Calculated properties

| Formula | Space group | System | Method | Remark | Result | measured |
|---|---|---|---|---|---|---|
| RbAgH$_{2}$Br$_{4}$ | I222 | - | TPSS | doubtful: it includes the strain energy of another functional's geometry | ΔE$_{f}$ -0.7 eV/atom | - |
| In2Ga2PSb3 | P3m1 | neutral Ga vacancy (next to 1 P and 3 Sb), 32-atom cell, from the pure elements | PET-OMat-S (machine-learned potential) | - | formation energy 2.4 eV | - |
| Na$_{3}$AgAl$_{2}$B$_{2}$S$_{8}$ | C2 | - | EV93 | - | electron effective mass 0.35 mₑ | - |
| SnSi5 | P3m1 | neutral Si-on-Sn antisite (site 2 of 2), 36-atom cell, Sn-rich | LDA | doubtful: it includes the strain energy of another functional's geometry | formation energy -0.7 eV | - |
| Mg$_{6}$Y$_{6}$Rh$_{2}$Ag$_{2}$ZnAu | P$\bar{6}$ | - | TM | - | DOS near E$_{F}$ (about ±0.4 eV) 0.747 states/eV per atom | - |
| HfMoAs | P31m | neutral Mo vacancy, 27-atom cell, from the pure elements | HSE06 | doubtful: it includes the strain energy of another functional's geometry | formation energy 1.3 eV | - |
| tetragonal SrHfO3 | I4/mcm | In substituting for Hf, 1 in 6 | HSE06 | - | calculated widest gap in the density of states around E$_{F}$ 5.688 eV; calculated HOMO-LUMO gap 0.063 eV; net spin magnetisation per cell 1 μB; highest spin magnetic moment among all atomic sites 0.232 μB | undoped SrHfO3 (cubic perovskite, Pm-3m): band gap 6.1 eV |
| Ti$_{4}$Fe(110) surface | I4/m | 15.0 Å film | MS-PBEl | - | calculated E$_{gap}$ 0.0 eV | - |
| CuAuAgIn$_{2}$ | P3m1 | - | r2SCAN | - | calculated E$_{gap}$ 0.0 eV | - |
| CdHg$_{2}$ZnS$_{4}$(100) surface | I$\bar{4}$2m | 5.7 Å film | HSE06 | - | calculated minimum direct band gap 2.235 eV | - |
| GaAl$_{2}$N$_{2}$As | P1 | V$_{\mathrm{Al}}^{0}$ center (next to 1 N), 24-atom cell | MS-PBEl | - | DOS near E$_{F}$ (about ±0.4 eV) 0.169 states/eV per atom | - |
| Pt$_{9}$AgCu$_{2}$ | P4/mmm | In$_{\mathrm{Ag}}$ center, 1 in 4 | r2SCAN | - | energy of substitution -1.6 eV | - |